AuSn2Sb (11-20) surface (R3m, no. 160), slab thickness = 4.1 Å by HSEsol → calculated band gap 0.00 eV
Sr2CuFeO3S (P4/nmm), (100) surface, 7.7 Å film by hybrid DFT (HSE06) (remark: doubtful: a reported test of magnetic order or of stability may not show what is said of it) → calculated band gap 1.40 eV
CdS (R3m) by HSEsol → calculated band gap 1.99 eV; vs lab value: CdS (hexagonal): band gap 2.5 eV (direct, bulk)
BaZn2Sb2 (11-20) surface (P-3m1, no. 164), slab thickness = 6.8 Å by r²SCAN+D3(BJ)-ATM → calculated band gap 0.75 eV
BaCaZn, (110)-oriented slab, thickness of about 11 Å, with substitution of the outermost Ba by Sr by DFT (r2SCAN) → calculated band gap 0.00 eV
BaZnIn3 (100) surface (I4mm, no. 107), slab thickness = 4.7 Å by hybrid DFT (HSE06) → calculated band gap 0.00 eV
SnHgS2 (11-20) surface (R-3m, no. 166), slab thickness = 3.6 Å by hybrid DFT (HSE06) → calculated band gap 2.71 eV
Ir5Au (P2/m, no. 10) by DFT (r2SCAN) → calculated band gap 0.00 eV
HfVO4 (P2/c, no. 13) by DFT (PBEsol) → calculated band gap 0.00 eV
TaSn2PtSe8 (Pm, no. 6), nanosheet, 2L by DFT (LDA) → calculated band gap 0.00 eV
ordered Mg0.5Zn0.5S (110) surface (I-42d, no. 122), slab thickness = 9.8 Å by DFT (PBEsol) → calculated band gap 2.84 eV
FrCdP (P4/nmm) by DFT (PBEsol) → calculated band gap 0.29 eV
ordered NiGa0.8Al0.2 (P4/mmm, no. 123) by HSE12s → calculated band gap 0.00 eV
Na2Li2CaBi2 (R-3m, no. 166) by HSE12 → calculated band gap 1.12 eV
Sr2Ti2AsSbOF2 (100) surface (I4mm, no. 107), slab thickness = 4.0 Å by hybrid DFT (HSE06) → calculated band gap 0.48 eV
Ti2TaZn6 (P6/mmm), (10-10) surface, 18.9 Å film by optPBE-vdW → calculated band gap 0.00 eV
Rh3Co2Ru2Ti (Pmm2) by DFT (r2SCAN) → calculated band gap 0.00 eV
ScAgSe2 (10-10) surface (P-3m1, no. 164), slab thickness = 10.0 Å by DFT (LDA) → calculated band gap 0.74 eV
CsClF6 (R-3, no. 148) by HSEsol → calculated band gap 4.62 eV
Au3Cu2 (001) surface (C2/m, no. 12), slab thickness = 8.9 Å by hybrid DFT (HSE06) → calculated band gap 0.00 eV
ScTa2Ru (Immm, no. 71) by hybrid DFT (HSE06) → calculated band gap 0.00 eV
Ti2FePtSb2 (I-42d, no. 122) by GW (G₀W₀@HSE06) → calculated band gap 1.07 eV
Hf4RhPd (100) surface (Cmmm, no. 65), slab thickness = 9.2 Å by hybrid DFT (HSE06) → calculated band gap 0.00 eV
Ag5Sn (010) surface (C2/m, no. 12), slab thickness = 8.8 Å by HISS → calculated band gap 0.00 eV
SrAg2Zn (R3m, no. 160) by MS-B86bl → calculated band gap 0.00 eV
TiSn2S2Se4 (C2/m), sheet, 2 layers by HISS → calculated band gap 0.97 eV
ruthenium monoboride (RuB) (I41md, no. 109), (110) facet, slab thickness = 6.0 Å by DFT (PBEsol) → calculated band gap 0.00 eV
BaAgSb (100) surface (I41md, no. 109), slab thickness = 9.4 Å by GAM → calculated band gap 0.00 eV
CdHg2S3 (Imm2) by HISS → calculated band gap 1.33 eV
KCdBi (P4/nmm, no. 129) by DFT (LDA) → calculated band gap 0.00 eV
ordered Hf0.5Ti0.5NbO4 (100) surface (Cmm2, no. 35), slab thickness = 10.1 Å by hybrid DFT (HSE06) (remark: doubtful: the cells may differ in a second way, such as a distortion that only some of them made, so their differences needn't come from the stated change) → calculated band gap 0.00 eV
BaCuGa2 (001) surface (Cmcm, no. 63), slab thickness = 10.6 Å by HSE12s → calculated band gap 0.00 eV